GGA-PBEsol gives one adsorbed Pd atom on an Ru(10-10) substrate a shortest interatomic distance to Ru at the equilibrium adsorption site (lowest in energy) of 2.62 Å, a vertical distance above the outermost atom of the clean surface, at the minimum-energy site of 1.57 Å, a Bader charge at the preferred adsorption site of -0.17 e and an absolute value of the Hirshfeld-projected spin moment on the adatom, most stable site of 0.00 Bohr magnetons.